DFT results

When Li/Si co-doped zinc-blende AlN (2.08% Li and 4.17% Si, as fractions of cation sites) (unstressed, disorder represented by a single Al₄₅Si₂LiN₄₈ quasirandom cell) is calculated with r2SCAN+rVV10, the average QTAIM atomic charge of Al is 2.49 e, the average QTAIM atomic charge of Li is 0.87 e, the average QTAIM atomic charge of Si is 3.14 e and the average QTAIM atomic charge of N is -2.49 e.
When the reaction Al(N(CH3)2)(hfac)* → Al(hfac)* + N(CH3)2* on Al/Cu-terminated θ-CuAl2(101) (hfac: hexafluoroacetylacetonate) is calculated with RPBE//rev-vdW-DF2 (remark: this method puts whole depositions too far uphill), the energy change of the surface reaction, each species adsorbed on its own is 0.54 eV.
When an O atom (bonded to 3 In and 1 Zn at 2.04 to 2.26 Å) in amorphous mixed oxide of indium, gallium and zinc in the atomic proportions 2:1:3 (quenched, defect-free, sample ID 7) is calculated with LAK on r2SCAN geometries (remark: such values missed their lab check; a learned potential made the glass), the nuclear quadrupole coupling constant C_Q of ¹⁷O is 3.23 MHz.
We ran hybrid DFT (HSE06) on the O–O complex (O_N–O_N) in AlN (charge +1, spin 1/2, about Cs symmetry, nucleus: Al with 4 N at 1.88 to 1.90 Å, 5.3 Å from the atom with the most spin) (remark: this charge is never the stable one; the isotropic part lacks core polarization) and found that its ²⁷Al isotropic hyperfine coupling constant is 41.5 MHz and its ²⁷Al anisotropic hyperfine constant b (A∥ = a + 2b) is 2.06 MHz.